Calculated properties

Within hybrid DFT (HSE06), Mn2Cr3AlSe8 (No. 166) is found to have a lattice parameter a of 7.576 Å, a c-axis length of 18.43 Å, a crystallographic density D_x of 5.029 g cm⁻³, an average nearest-neighbor distance of 2.537 Å and a mean interatomic distance between manganese and its 4 nearest neighbouring atoms of 2.531 Å.
Within DFT (PBEsol), CaRh2Al2 (No. 127) is found to have a volume of 15.9 Å³ per atom.
Ti2MoCu (No. 123) was studied in hybrid DFT (HSE06), where its calculated E_g equals 0.00 eV.
Within rev-vdW-DF2, Ge_Al in CdAl2Te4 (No. 111) (site fraction 1/8) (remark: doubtful) is found to have a calculated largest E_g near the Fermi energy of 0.778 eV.
V_Ir⁰ in Mg5IrPt4 (No. 123) (40-atom supercell, referenced to the pure elements) was studied in optB88-vdW (remark: doubtful: it includes the strain energy of another functional's geometry), where its defect formation energy equals 0.28 eV.
Al substituting for Ni in hcp Ni (P63/mmc) (1 in 36) was studied in r²SCAN+rVV10 (remark: doubtful), where its substitution energy E_sub equals -1.50 eV.
Ir6NiRu (No. 65) was studied in DFT (PBEsol), where its density of electronic states g(E) within roughly 0.4 eV on either side of the Fermi level equals 1.079 states/eV per atom and its alloy formation enthalpy from the I4/mmm parent compounds Ir3Ni and Ir3Ru equals 11.95 meV/atom.
Within SevenNet-l3i5 (machine-learned potential), Sc2InSi2 (P4/mbm) is found to have a single-crystal elastic constant C44 of 42.72 GPa, a highest Γ-point phonon frequency of the simulation cell of 407.1 cm⁻¹, a Poisson's ratio (Hill) of 0.330, a speed of sound (longitudinal, polycrystalline) of 5.439 km/s, a transverse sound velocity v_t of the polycrystalline aggregate of 2.739 km/s and a Θ_D (elastic) of 342.2 K.